DFT results

Formula	Space group	Functional	Remark	LO phonon at Γ [cm⁻¹]
xenotime YPO4	I41/amd	HSEsol	the highest of several in any direction	1218
Li3NiCoMnO6	C2, #5	HSEsol	the highest of several in any direction	730
anosovite-type tantalum(V) nitride	-	B3LYP	the highest of several in any direction	957
chalcopyrite zinc tin phosphide	I-42d, #122	DFT-r2SCAN	the highest of several in any direction	360
indium monotelluride-II	-	vdW-DF2	the same as its TO mode, since it is a metal in this method	53.0
tetragonal strontium molybdate	-	HSE06+D3	the highest of several in any direction	952
rock salt niobium(IV) carbide	Fm-3m, #225	r2SCAN+D3	the same as its TO mode, since it is a metal in this method	522
gahnite (zinc aluminate)	-	PBE+D3	the highest of several	803